When KRuTeO₆(112̄0) surface [P312] (5.2-Å-thick slab) is calculated with r2SCAN (remark: not the ground state), the net moment is 0.11 μB/atom.
When BaNbRhO₆ [P312] is calculated with PBEsol, the net moment is 0.22 μB/atom.
When CoCu₆Al(112̄0) surface [R3̄m] (6.0-Å-thick slab) is calculated with HSE06, the net moment is 0.24 μB/atom.
When NpCl₃(0001) surface [P6₃/m] (4.2-Å-thick slab) is calculated with PBEsol, the net moment is 1.00 μB/atom.
When Co₂Ni₃ [C2/m] is calculated with r2SCAN, the net moment is 1.18 μB/atom.
We ran v2-sregTM on FeNbGe₂ [P4/nmm] and found that its net moment is 0.68 μB/atom.
When Mn₃V₃Si₂ [Pn3̄m] is calculated with r2SCAN-L (remark: doubtful), the net moment is 0.30 μB/atom.
When Co₂Pd₃Mn₄ [C2/m] is calculated with optB88-vdW, the net moment is 1.81 μB/atom.
When a (100)-oriented film of RuCoNiAl (thickness of about 7 Å, with substitution of the outermost Al by Ti) is calculated with PBEsol, the net moment is 0.45 μB/atom.
We ran PBEsol on CoPdNi₄ [P4mm] and found that its net moment is 0.77 μB/atom.
We ran r2SCAN on a (001)-oriented film of NiAu₂ (thickness of about 13 Å, with substitution of the outermost Au by Cu) and found that its net moment is 0.19 μB/atom.
We ran PBEsol on WFePt₂(110) surface [P4/mmm] (3.8-Å-thick slab) and found that its net moment is 0.85 μB/atom.
When a (101̄0)-oriented film of Ag₂CrO₂ (thickness of about 10 Å, with substitution of the outermost Ag by Au) is calculated with HSE06, the net moment is 0.54 μB/atom.
We ran HSE12 on TlCdCrCl₆(112̄0) surface [P312] (13.0-Å-thick slab) and found that its net moment is 0.33 μB/atom.
We ran r2SCAN on HoVO₄(110) surface [I4₁/amd] (7.5-Å-thick slab) and found that its net moment is 0.67 μB/atom.
We ran HSE06 on the (100) surface of Sr2Cu2CoO2Se2 [I4/mmm] (7.8 Å film) and found that its net moment is 0.33 μB/atom.